[rev-vdW-DF2//r²SCAN+rVV10] clean Ru(0001), reaction C4H9S* + H2 → BuSH + H* at a full inhibitor layer of butanethiol (bound by BuSH → C4H9S* + ½ H2; 5.7 per nm²), cell footprint 1.57 nm² (remark: r2SCAN+rVV10 missed its lab check on layers' densities and losses): reaction energy to the adsorbed products, relative to the separated reactants = 0.58 eV, net reaction energy with reactants and products at infinite separation = 1.49 eV, energy required to desorb the gaseous product = 0.91 eV
[optB88-vdW//rev-vdW-DF2] loss of one O atom from adsorbed MoOCl4 to the Mo(110) surface, leaving MoCl4* and O*, at a chlorine precoverage of 5.3 atoms per nm², 1.12 nm² of surface per periodic cell (remark: this method puts whole depositions too far uphill; the layer rearranges into a higher form than its reference, and a lower one may exist; it may split as it lands): reaction energy E_rxn, non-interacting separate adsorbates = -0.84 eV